Computed values

compound	space group	case	experiment	method	remark	result
Al2B2P3Sb	R3m, #160	-	-	r²SCAN	-	conduction-band effective mass 0.36 m0
tetragonal SrHfO3	I4/mcm	-	SrHfO3 (cubic perovskite, Pm-3m): band gap 6.1 eV	HSE06	-	theoretical largest eigenvalue gap in the neighborhood of the Fermi level 5.638 eV; theoretical gap between the highest occupied and lowest unoccupied levels 5.638 eV
Ta4W	-	(100) thin film, about 7 Å thick ({210} on the underlying cubic axes), with Nb for the outermost Ta	-	HISS	-	theoretical band gap 0.00 eV
Al3AsGaSb3(11-20) surface	P3m1, #156	6.4 Å film	-	r²SCAN	-	surface energy γ 0.57 J/m²
Au3Nb2(110) surface	I4/mmm, #139	8.1 Å film	-	PBEsol	-	average nearest-neighbor distance ⟨dNN⟩ 2.799 Å; vertical distance between the film's topmost and bottommost nuclei 6.162 Å; shortest interatomic distance 2.770 Å
CsHPtF6	C2	neutral F vacancy (site 3 of 3), 36-atom cell, from the pure elements	-	r2SCAN+rVV10	doubtful: it includes the strain energy of another functional's geometry	formation energy E_f 2.67 eV
iron(III) fluoride	I41/amd, #141	Pb dopant on a Fe site (PbFe), 1 in 8	-	r2SCAN+rVV10	-	total magnetization of the cell 4 μ_B; highest spin magnetic moment among all atomic sites 4.164 μ_B
MnAu2Al	P4/mmm	-	-	PBEsol+DMFT	not the ground state	largest screened d-shell local moment in the paramagnetic phase 3.681 μ_B; maximum instantaneous local moment of a d shell 3.787 μ_B
In4P2AsSb	Pm	neutral Sb-on-In antisite (site 7 of 8), 32-atom cell	-	r2SCAN+D4	-	theoretical gap between the highest occupied and lowest unoccupied levels 0.000 eV
AgRb2Se4V(100) surface	Fddd, #70	4.4 Å film	-	r2SCAN+rVV10	-	electron affinity χ 3.91 eV
AuCrF6	R-3, #148	Ni dopant on a Cr site (NiCr), 1 in 4	-	TM	-	total magnetization of the cell 8.001 μ_B; highest spin magnetic moment among all atomic sites 2.034 μ_B
PdAl2	Fm-3m	-	-	HSE06	-	DOS near EF (about ±0.4 eV) 0.328 states/eV per atom
Pd5SiZn2(100) surface	Pbam, #55	8.1 Å film	-	r2SCAN+D3(BJ)	-	DOS near EF (about ±0.2 eV) 0.367 states/eV per atom
CaLaSe2	P4/mmm, #123	K dopant on a La site (KLa), 25% K	-	PBEsol+D3	-	DOS near EF (about ±0.4 eV) 0.272 states/eV per atom
MgO2Zn	Pmm2, #25	neutral vacancy on the Zn sublattice (VZn) (site 1 of 3), 32-atom cell, from the pure elements	-	r²SCAN	-	formation energy E_f 6.34 eV
Cu2Nb(11-20) surface	P6/mmm, #191	8.5 Å film	-	r²SCAN	-	average nearest-neighbor distance ⟨dNN⟩ 2.498 Å; vertical distance between the film's topmost and bottommost nuclei 6.473 Å; shortest interatomic distance 2.403 Å